- amorphous HfO2 with 6.7 OH per nm², reaction AlMe2(OiPr) → AlMe(OiPr)* + Me* (AlMe2(OiPr) = isopropoxodimethylaluminium), 1.19 nm² cell: r²SCAN+rVV10 (remark: one patch of a glass that a learned potential made) Bader charge on the reacting Hf atom in the transition state 2.65 e, Bader charge on the reacting O atom in the transition state -1.43 e, Bader charge on the reacting Al atom in the transition state 2.52 e, Bader charge on the reacting C atom in the transition state -0.57 e
- hydroxylated α-cristobalite SiO2(101) with 4.9 single silanols per nm², reaction O-Hf(NEtMe)3* + glycol → O-Hf(NEtMe)2(OCH2CH2OH)* + HNEtMe (co-reactant's ligand exchange; following O-H* + Hf(NEtMe)4 → O-Hf(NEtMe)3* + HNEtMe; the grafted Hf is bonded to one O and one OH of the surface), periodic surface cell, 1.63 nm²: r²SCAN+rVV10 Bader charge on the reacting Hf atom in the transition state 2.60 e, Bader charge on the reacting N atom in the transition state -1.25 e, Bader charge on the reacting O atom in the transition state -1.23 e, Bader charge on the reacting H atom in the transition state 0.58 e